At the HSE06 level, a vacancy of O in ZrSiO4 (I41/amd) (charge -1, spin 1/2, about Cs symmetry, nucleus: O with 1 Si at 1.64 Å and 2 Zr at 2.11 to 2.25 Å, 2.25 Å from the atom with the most spin) shows a smallest-magnitude principal value of the ¹⁷O hyperfine tensor of -1.89 MHz, an intermediate-magnitude principal value of the ¹⁷O hyperfine tensor of 2.60 MHz, a ¹⁷O principal hyperfine coupling constant (largest in magnitude) of 2.83 MHz and a core spin-polarisation contribution to A_iso(¹⁷O) of 0.57 MHz.

According to r2SCAN+rVV10//rev-vdW-DF2, bond scission in Ta(NH2)(HF)F3* to give Ta(NH2)F3* and HF* on the N-terminated ε-TaN(10-11) slab (remark: the same calculation in rev-vdW-DF2 missed its lab check; freeing the products takes more than this barrier; a reactant or product has no intact minimum) has a reaction barrier measured from the adsorbed reactant of 0.20 eV.

At the r2SCAN level, a free-standing 1.65 nm diameter [10-10] nanowire of Os (P63/mmc) (72 atoms per repeat, 300 K, current along the wire) (remark: not checked against measurements; the k-mesh may miscount a channel) shows a ballistic-limit conductance (chemical potential shift Δμ = -0.2 eV) of 13.2 G₀, a ballistic-limit conductance (chemical potential shift Δμ = -0.1 eV) of 13.5 G₀, a ballistic-limit conductance (chemical potential shift Δμ = +0.1 eV) of 11.5 G₀ and a ballistic-limit conductance (chemical potential shift Δμ = +0.2 eV) of 12.7 G₀.

According to B2GP-PLYP-D3(BJ)//ωB97X-D3(BJ), the gas-phase DEA channel SbCl2(NCO) + e⁻ → SbCl2⁻ + NCO (remark: not checked against measurements; a ground state's spin is unsure) has a thermochemical threshold Eth(0 K) of 1.64 eV.

According to HSE06, a single H trapped at an O vacancy in amorphous Ga–Zn–O with an Ga:Zn cation ratio of 1:2 (remark: a learned potential made the glass; not checked against measurements) has a SD over sites of the lowest one-hop barrier from H on a metal to a hydroxyl, charge state +1 of 0.23 eV and a site-to-site standard deviation of the lowest H hopping barrier, metal-to-metal hops, q = +1 of 0.72 eV.

At the rev-vdW-DF2 with HSE06 band edges level, Pb incorporated on the Si sublattice in beta-SiC (chemical potentials referenced to the elemental phases) (remark: not converged with the cell's size; not checked against measurements) shows a midgap formation energy of 5.02 eV and a ground-state defect charge for EF − EV = Eg/2 of 0.00 e.

According to r2SCAN+rVV10//rev-vdW-DF2, the reaction CoCp(CO)2* → Co(CO)2* + (Cp)* on Co/Si-terminated CoSi2(110) (remark: the same calculation in rev-vdW-DF2 missed its lab check; it probably has a faster way to split) has a reaction barrier measured from the adsorbed reactant of 0.30 eV and an apparent activation energy relative to the gas-phase reactant of -1.81 eV.

At the r2SCAN level, a Ge dangling bond (backed by two Si and one Ge) near the interface of SiO2 on relaxed Si0.75Ge0.25(001) (0.9 Å into the Si0.75Ge0.25 from interface 1) (remark: one site in one model; one charge is only metastable; a lower electronic state wasn't relaxed; the same calculation in HSE06 failed its lab check on Si and SiC) shows a +1/0 trap level above the Si0.75Ge0.25 valence band edge of -0.36 eV.

At the ωB97M-V//PBE0-D3(BJ) level, gaseous MoI4 shows a triplet → BS singlet spin-state energy ΔE of 30.4 kJ/mol.

According to r2SCAN with semicore states, an O atom (bonded to 3 Ga at 1.88 to 1.95 Å) (the higher in coupling of 2 such) in amorphous In-Ga oxide (In:Ga = 1:5) (defect-free, quenched sample 2) (remark: such values missed their lab check; a learned potential made the glass) has a C_Q(¹⁷O) of 4.65 MHz.

According to PBEsol + non-self-consistent spin-orbit coupling on rescaled r2SCAN geometries, a free-standing 0.98 nm thick (100) film of PtAl (P213) (8 atomic layers, both faces Al/Pt-terminated and cut 0.92 Å above the next Al/Pt layer, 300 K, current along the less conductive in-plane <100> axis) (remark: not checked against measurements) has a width-normalized ballistic conductance at ΔEF = -0.2 eV of 4.19 G₀/nm, a width-normalized ballistic conductance at ΔEF = -0.1 eV of 4.81 G₀/nm, a width-normalized ballistic conductance at ΔEF = +0.1 eV of 4.74 G₀/nm and a width-normalized ballistic conductance at ΔEF = +0.2 eV of 4.64 G₀/nm.

At the r2SCAN+rVV10 level, the reaction SiH3(g) + H* → SiH4(g) (abstraction by a radical) at a surface Si atom at a step's edge on hydrogen-passivated silicon (001) 2×1 surface having SB steps without rebonded edge atoms (4.73 nm² surface cell) (remark: the surface has already gained unpaired spins) shows a difference in zero-point energy between the transition state and the adsorbed state of -0.07 eV and a zero-point vibrational energy (ZPVE) correction to the adsorption energy of the reactant before it reacts of 0.06 eV.

According to HISS, V_O–N complex near the a-Al2O3/a-InGaZn4O7 interface (in the amorphous Al2O3, 1.9 Å away from interface 1) (remark: one site in one model; a metastable level in HSE06; the same calculation in HSE06 missed its lab check) has a (+1/0) charge transition level above the VBM of amorphous InGaZn4O7 of 2.15 eV.

At the LC-ωPBE-D3(BJ)/SMD//B3LYP-D4 level, H3PO4-mediated Ti–O bond scission in the TiO2 model cluster Ti(OH)3-OTi(OH)3 in water (extra explicit waters: 3, etchant: 1 M, path: new group binds to the metal first) (remark: this method missed its lab check; includes the metal's uptake of water; the metal may hold too few waters; forms with a further bridge, which can be much lower, were left out) shows a ΔG(separated reactants → reactant complex) at 25 °C of -3.1 kJ/mol, a ΔG‡(TS1) vs. separated reactants (Ti–O formation, 25 °C) of 5.9 kJ/mol, a G_rel of the 1st intermediate (intact bond, new metal-bound group other than H2O, T = 25 °C, referenced to separated reactants) of -28.5 kJ/mol, a Gibbs free energy change ΔG on going from the separated reactants to the second TS (Ti–O bond formation) at 25 °C of -10.2 kJ/mol, a Gibbs free energy of the second intermediate (bond intact, new non-water ligand on the metal) relative to the separated reactants at 25 °C of -32.5 kJ/mol and a ΔG‡ for H transfer via TS3 measured from the separated reactants at 25 °C of 2.2 kJ/mol.

At the HSE06 level, V_O near the SiO2/4H-SiC(11-20) interface (a-SiO2 side, 2.0 Å from interface 1, site with 2 Si nearest neighbors) (remark: one site in one model; the carrier is trapped on other atoms nearby; this method missed its lab check) shows a C-13 A_iso for the atom with the most unpaired spin in the -1 charge state of 147.5 MHz.

At the r2SCAN level, a Si dangling bond (backed by one Ge, one O and one Si) near the interface of HfO2/SiO2 on Si0.5Ge0.5(001) strained to Si (0.7 Å into the Si0.5Ge0.5 from interface 1, the upper (001) face of Si0.5Ge0.5 against SiO2, total charge 0, reaction: Si• + H2 → Si-H + H) (remark: one path at one site in one model; the released atom ends up bonded, not free; the same calculation in HSE06 missed its lab check) shows an energy barrier from the initial state to the transition state of 0.85 eV, an activation energy for the reverse reaction, Ea,r of 0.67 eV and a reaction energy, ΔE of 0.19 eV.